First-principles data

At the rev-vdW-DF2//r²SCAN+rVV10 level, the reaction Ru(EtCp)2 → C14H17Ru* + H* (by C-H scission; Ru(EtCp)2 = bis(ethylcyclopentadienyl)ruthenium) at a full inhibitor layer of bis(dimethylamino)dimethylsilane (bound by SiMe2(NMe2)2 → SiC6H17N2* + ½ H2; 0.7 per nm²) on bare Co(0001) slab (1.47 nm² cell) (remark: not checked against measurements; the inhibitors move aside, over an unknown barrier) shows an apparent barrier (transition state vs. separated reactants) of -0.61 eV and a ΔE$_{TS}$ = E$_{TS}$(with inhibitor) − E$_{TS}$(without inhibitor), best site on each surface of -0.23 eV. At the r²SCAN level, interstitial O in amorphous In-Ga oxide (In:Ga = 2:1) (at a site where it rests at charge 0 as a peroxide ion, with O bonded to In at 2.10 Å, In at 2.12 Å, and O bonded to In at 2.27 Å, In at 2.33 Å) (remark: a learned potential made the glass; not checked against measurements, and a related check on crystals missed; one site in one model) shows an ε(0/-2) − E$_v$ of 0.87 eV. At the HSE06 ΔSCF on r²SCAN+rVV10 geometries level, a Br atom (bonded to Si; Br-Si 2.21 Å; one of 2 alike) of intact adsorbed SiBr4 on amorphous Al$_2$O$_3$ with a surface OH density of 7.2 nm⁻² (coverage 0.90 per nm²) (remark: its lab check passed, but had no case like this; one small patch, and a learned potential made the glass; the surface is metastable, as it has a lower form; at best metastable, as a reacted form is lower) shows a Br 3d5/2 core ionization energy (relative to the vacuum level of the surface with no adsorbate, calibrated using one experimental peak) of 74.62 eV. According to ωB97M-V/C-PCM//B3LYP-D4, the aqueous cleavage of the Si-Si bond of Si(GeH3)(SiH3)(OH)-SiH3 (a cluster model of SiGe) by HF2⁻ (3 further explicit waters, etchant at 1 mol/L, associative path) (remark: this method missed its lab check) has a Gibbs free energy of association of the separated reactants into the reactant complex at 25 °C of 23.0 kJ/mol, a Gibbs free energy of the first transition state (Si-F bond formation and 2 H transfers) relative to the separated reactants at 25 °C of 49.0 kJ/mol, a Gibbs free energy of the first intermediate (adduct) relative to the separated reactants at 25 °C of 34.6 kJ/mol, a G$_{rel}$ of intermediate 2 after bond scission and attachment of a new group to the center (25 °C, reference: separated reactants) of 60.3 kJ/mol, a Gibbs free energy of TS3 (2 H transfers) relative to the separated reactants at 25 °C of 69.4 kJ/mol and a Gibbs free energy of the product complex relative to the separated reactants at 25 °C of -97.3 kJ/mol.